compound; system; functional; remark; charge state with minimum formation energy at the InAs VBM [e]; stable charge q at the InAs conduction-band edge Fermi level position [e]
In vacancy near the interface of HfO2 on an In-terminated InAs(001) surface; 6.7 Å into the InAs from interface 2, the lower cation-terminated (001) face of InAs against HfO2, at a site bonded to 4 As; TASK; "one site in one model; shallow levels aren't counted; the defect moves or rebonds away from this site"; 1; -3